First-principles data

| Formula | Space group | System | Method | Remark | Uniaxial stress σ (positive in tension) [GPa] |
|---|---|---|---|---|---|
| GaBPSb | P3m1 | uniaxial ε_[0001] = -4.5%, ε_⊥ = 0 | DFT-PBEsol | doubtful | -12.20 |
| NiAs-type SnCu | P63/mmc | uniaxially strained by -1% along [0001] | DFT (LDA) | doubtful | -1.392 |
| wurtzite zinc monoxide | P63mc | uniaxially strained by +2% along [0001] | LDA+U | doubtful | 3.286 |
| zinc blende ZnS | F-43m | uniaxially strained by -1.5% along [111] | DFT-PBEsol | doubtful | -1.961 |
| Li3Au | Fm-3m | uniaxially strained by +3% along [001] | DFT-PBEsol | - | 0.134 |
| PtCu3 | Pm-3m | uniaxially strained by +2.4% along [001] | DFT (LDA) | doubtful | 2.606 |